crystal & system & theory & remark & r(N–Li) for the newly formed bond, product [Å] \\
\hline
(100) LiF & ligand transfer F* + B(NMe2)3 → NMe2* + BF(NMe2)2, which hands NMe2 to a top Li atom (originally bonded to 5 F), 1.18 nm² cell & r²SCAN+rVV10 & a surface atom is also pulled from its site; the product has a lower form & 1.90 \\